Computed values

Calculations on a (111) thin film of Ag3 Mg1 (thickness ≈ 9 Å) with PBEsol+D3 (remark: doubtful) yield a DOS near EF (about ±0.2 eV) of 0.475 states/eV per atom. With WC+SOC, we obtain for the (010) As1 Nb2 P1 surface (Imm2) (8.5-Å-thick slab) a DOS near EF (about ±0.2 eV) of 0.715 states/eV per atom. With PBEsol, we obtain for Ag2 La1 Mg1 (Fm-3m) a DOS near EF (about ±0.2 eV) of 0.883 states/eV per atom and a ⟨vF⟩ of 4.170 10⁵ m/s. Calculations on a nanosheet of Nb2 Pd1 S6 (C2/m) (number of layers: 2) with revPBE yield a DOS near EF (about ±0.2 eV) of 0.168 states/eV per atom. Calculations on the (110) surface of V (Im-3m) (6.4 Å film) with PBE yield a DOS near EF (about ±0.2 eV) of 1.690 states/eV per atom. With PBEsol, we obtain for the (10-10) C2 Mo1 W1 surface (P-3m1) (5.1-Å-thick slab) a DOS near EF (about ±0.2 eV) of 0.677 states/eV per atom. Calculations on Co1 Cu1 Ni1 (Imm2) with optB88-vdW yield a DOS near EF (about ±0.2 eV) of 1.229 states/eV per atom, a ⟨vF⟩ of 2.254 10⁵ m/s, a degree of spin polarisation around EF of -74.15 % and a max. atomic spin moment ms of 1.596 μB. Calculations on the (10-10) C1 Hf1 N2 Ti2 surface (P-3m1) (5.4-Å-thick slab) with r2SCAN yield a DOS near EF (about ±0.2 eV) of 0.464 states/eV per atom. With PBE, we obtain for the (100) Pt3 W1 surface (I4/mmm) (9.8-Å-thick slab) a DOS near EF (about ±0.2 eV) of 0.780 states/eV per atom. With PBE, we obtain for the (100) Mo1 Si4 W1 surface (C2/m) (4.0-Å-thick slab) a DOS near EF (about ±0.2 eV) of 0.757 states/eV per atom. With PBE, we obtain for the (100) Al4 Ba1 surface (I4/mmm) (13.7-Å-thick slab) (remark: doubtful) a DOS near EF (about ±0.2 eV) of 0.388 states/eV per atom. With RPBE, we obtain for dhcp Co (P63/mmc) a DOS near EF (about ±0.2 eV) of 0.890 states/eV per atom, a ⟨vF⟩ of 3.265 10⁵ m/s, a degree of spin polarisation around EF of -65.78 % and a max. atomic spin moment ms of 1.737 μB. When Co (phase not stated) is measured, the ordered moment is 1.71 μB (for Co, spin moment, 3d plus 4s, neutron diffraction). Calculations on S1 Ti1 (P-6m2) with PBE (remark: doubtful) yield a DOS near EF (about ±0.2 eV) of 0.182 states/eV per atom. With optB88-vdW, we obtain for CoAl4 (I4/m) a DOS near EF (about ±0.2 eV) of 0.465 states/eV per atom. With LDA, we obtain for a (111) film of Pd (about 11 Å thick, with Au for the outermost Pd) a DOS near EF (about ±0.2 eV) of 1.220 states/eV per atom. With PBEsol, we obtain for a (0001) thin film of Pd2 Rh1 (parent-cubic {111} orientation, thickness of about 14 Å, with replacement of the outermost palladium by nickel) a DOS near EF (about ±0.2 eV) of 2.042 states/eV per atom, a degree of spin polarisation around EF of -26.89 % and a max. atomic spin moment ms of 0.898 μB. Calculations on a (001) film of NiCu (about 8 Å thick ({311} on the underlying cubic axes), with Ag for the outermost Cu) with r2SCAN yield a DOS near EF (about ±0.2 eV) of 0.797 states/eV per atom, a degree of spin polarisation around EF of -60.02 % and a max. atomic spin moment ms of 0.585 μB. Calculations on Ag1 Ca2 Zn1 (Amm2) with PBE yield a DOS near EF (about ±0.2 eV) of 0.657 states/eV per atom and a ⟨vF⟩ of 4.794 10⁵ m/s. Calculations on a (001) thin film of Ge2 Ti1 (thickness ≈ 11 Å) with LDA yield a DOS near EF (about ±0.2 eV) of 0.727 states/eV per atom. With r2SCAN, we obtain for the (10-10) Be2 Ga1 Ti3 surface (P-3m1) (14.6-Å-thick slab) a DOS near EF (about ±0.2 eV) of 0.915 states/eV per atom. With PBE, we obtain for V3CN2 (P-3m1) a DOS near EF (about ±0.2 eV) of 0.696 states/eV per atom. Calculations on the (100) Zn1 Zr2 surface (I4/mmm) (8.2-Å-thick slab) with PBE yield a DOS near EF (about ±0.2 eV) of 1.192 states/eV per atom. Calculations on Cu1 Ga1 O2 (R3m) with LDA yield a DOS near EF (about ±0.2 eV) of 0.375 states/eV per atom. Calculations on Cu1 O2 Sr1 (Cmcm) with PBE yield a DOS near EF (about ±0.2 eV) of 0.178 states/eV per atom. Calculations on Co1 Ru1 Ta1 Ti1 (P4mm) with LDA yield a DOS near EF (about ±0.2 eV) of 1.149 states/eV per atom, a ⟨vF⟩ of 2.962 10⁵ m/s and a max. atomic spin moment ms of 0.000 μB. With PBE, we obtain for the (0001) Ag surface (R-3m) (14.2-Å-thick slab) a DOS near EF (about ±0.2 eV) of 0.289 states/eV per atom. With optB86b-vdW, we obtain for the (001) pyrite-type PtBi₂ surface (Pa-3) (13.4-Å-thick slab) a DOS near EF (about ±0.2 eV) of 0.395 states/eV per atom. With PBEsol, we obtain for δ-TiH₂ (Fm-3m) a DOS near EF (about ±0.2 eV) of 0.580 states/eV per atom and a ⟨vF⟩ of 1.907 10⁵ m/s. With PBE, we obtain for the (001) surface of B20 MnSi (P213) (6.8 Å film) a DOS near EF (about ±0.2 eV) of 0.598 states/eV per atom, a degree of spin polarisation around EF of -33.02 % and a max. atomic spin moment ms of 2.729 μB. Calculations on a (001) thin film of Ag1 Mg2 (around 10 angstroms thick, outermost magnesium swapped out for cadmium) with PBEsol (remark: doubtful) yield a DOS near EF (about ±0.2 eV) of 0.365 states/eV per atom. Calculations on Hf1 Se4 Zr1 (R-3m) with r2SCAN yield a DOS near EF (about ±0.2 eV) of 0.267 states/eV per atom. Calculations on VTaO4 (Cmmm) with r2SCAN yield a DOS near EF (about ±0.2 eV) of 0.341 states/eV per atom, a degree of spin polarisation around EF of 96.95 % and a max. atomic spin moment ms of 1.479 μB.